Calculated properties

At the PBEsol+D3 level, ordered ZnSe$_{0.5}$Te$_{0.5}$ in #156 (+3% biaxial strain in the (0001) plane) shows a ΔE vs. the undeformed cell of 14.47 meV per atom and a mean in-plane normal stress in the tension-positive convention of 2.885 GPa.
According to MACE-MPA-0 (machine-learned potential), VTaC$_{2}$ in #174 (+1.2% biaxial strain in the (11-20) plane) has a ΔE vs. the undeformed cell of 2.154 meV per atom and a mean in-plane normal stress in the tension-positive convention of 2.451 GPa.
At the PET-MAD-S 1.6 (machine-learned potential) level, ordered In$_{0.5}$Ga$_{0.5}$As in #156 (+1.5% biaxial strain in the (11-20) plane, other dimensions held) shows a ΔE vs. the undeformed cell of 4.989 meV per atom and a mean in-plane normal stress in the tension-positive convention of 2.019 GPa.
At the PET-MAD-S 1.6 (machine-learned potential) level, ThPt$_{2}$Si$_{2}$ in #139 (-3.6% biaxial strain in the (100) plane, other dimensions held) shows a ΔE vs. the undeformed cell of 60.31 meV per atom and a mean in-plane normal stress in the tension-positive convention of -16.87 GPa.
At the PBE level, α-copper indium diselenide (+1% biaxial strain in the (110) plane) shows a ΔE vs. the undeformed cell of 1.390 meV per atom and a mean in-plane normal stress in the tension-positive convention of 0.925 GPa.
At the LDA level, MnP-type NiSi in Pnma (+1.6% biaxial strain in the (001) plane) shows a ΔE vs. the undeformed cell of 5.874 meV per atom and a mean in-plane normal stress in the tension-positive convention of 4.921 GPa.
At the MACE-MPA-0 (machine-learned potential) level, YLuSi$_{2}$O$_{7}$ in #5 (+2.25% uniaxial strain along [010]) shows a ΔE vs. the undeformed cell of 2.445 meV per atom and a σ$_{uniaxial}$ (tensile > 0) of 2.707 GPa.
At the PET-OMat-S (machine-learned potential) level, Mg$_{2}$ZnCdO$_{4}$ in #115 (+2% uniaxial strain along [110], other dimensions held) shows a ΔE vs. the undeformed cell of 2.340 meV per atom and a σ$_{uniaxial}$ (tensile > 0) of 2.759 GPa.
According to r2SCAN+D3(BJ), trigonal Se in P3221 (-0.75% uniaxial strain along [11-20]) has a ΔE vs. the undeformed cell of 0.079 meV per atom and a σ$_{uniaxial}$ (tensile > 0) of -0.088 GPa.
At the MACE-MPA-0 (machine-learned potential) level, ScCu$_{2}$InS$_{4}$ in #82 (-0.75% biaxial strain in the (100) plane) shows a ΔE vs. the undeformed cell of 0.335 meV per atom and a mean in-plane normal stress in the tension-positive convention of -0.333 GPa.
According to PBE+D3(BJ), In$_{2}$Ga$_{2}$AlSb$_{5}$ in #44 (+3% biaxial strain in the (001) plane, other dimensions held) (remark: doubtful) has a ΔE vs. the undeformed cell of 17.36 meV per atom.
According to LDA, ScIn2AlO6 in Cm (-1% biaxial strain in the (010) plane) has a ΔE vs. the undeformed cell of 2.447 meV per atom and a mean in-plane normal stress in the tension-positive convention of -3.476 GPa.
At the SevenNet-0 (machine-learned potential) level, willemite-II silicon nitride in #220 (+2% uniaxial strain along [001], other dimensions held) shows a ΔE vs. the undeformed cell of 4.502 meV per atom and a σ$_{uniaxial}$ (tensile > 0) of 7.346 GPa.
According to PET-MAD-S 1.6 (machine-learned potential), a sheet of ZrSnS2Se2 (+3% biaxial strain in its plane) has a ΔE vs. the undeformed cell of 17.67 meV per atom and an avg. in-plane σ$_{2D}$ (tension > 0) of 2.192 N/m.
At the r2SCAN level, a two-dimensional crystal of ordered ZrS$_{0.25}$Se$_{1.75}$ (+1.5% biaxial strain in its plane) shows a ΔE vs. the undeformed cell of 4.887 meV per atom and an avg. in-plane σ$_{2D}$ (tension > 0) of 1.216 N/m.
According to PBE, SrPbSn$_{2}$O$_{6}$ in #121 (+1% uniaxial strain along [001]) has a ΔE vs. the undeformed cell of 0.733 meV per atom and a σ$_{uniaxial}$ (tensile > 0) of 1.824 GPa.